r²SCAN+D3 run on a-Se-As-Si-Ge (24 at.% As, 13 at.% Si and 6 at.% Ge, balance Se) (remark: a learned potential made the glass) finished: calculated electronic band gap ignoring tail states = 1.93 eV
r²SCAN run on a-AlHfLaON (16.8 at.% Al, 15.2 at.% Hf, 6.1 at.% La, 56.4 at.% O and 5.6 at.% N) (remark: a learned potential made the glass) finished: static relative permittivity ε_r = 15.8
r²SCAN run on a-Hf-Ti-Zr-O (cation ratio Hf:Ti:Zr = 72:20:8) (remark: a learned potential made the glass) finished: static relative permittivity ε_r = 22.8
r²SCAN run on amorphous zinc gallium oxide (Zn₀.₅₂Ga₀.₄₈O₁.₂₄) (remark: a learned potential made the glass) finished: static relative permittivity ε_r = 12.6
r²SCAN with HSE06's shift run on amorphous titanium tantalum lead oxide (Ti₀.₆₇Ta₀.₂₈Pb₀.₀₅O₂.₀₉) (remark: a learned potential made the glass) finished: calculated optical gap E_opt from Tauc extrapolation = 4.08 eV, refractive index (633 nm) = 2.315
r²SCAN run on a-S-Sb-As-Te (31 at.% Sb, 18 at.% As and 10 at.% Te, balance S) (remark: a learned potential made the glass) finished: static relative permittivity ε_r = 20.9
r²SCAN run on a-Zr-Ni-N-Cu (22 at.% Ni, 10 at.% N and 5 at.% Cu, balance Zr) (remark: a learned potential made the glass) finished: mass per unit volume = 6.954 g/cc, mean coordination number = 11.6, mean bond length = 2.946 Å, formation energy E_f = -0.461 eV atom⁻¹
r²SCAN+rVV10 run on amorphous silicon germanium aluminum oxide (Si₀.₆₁Ge₀.₃₁Al₀.₀₈O₁.₉₆) (remark: a learned potential made the glass) finished: mass per unit volume = 2.734 g/cc, elastic modulus (E) = 59.0 GPa, cation coordination number (mean) = 4.01, mean bond length = 1.670 Å, formation energy E_f = -2.57 eV atom⁻¹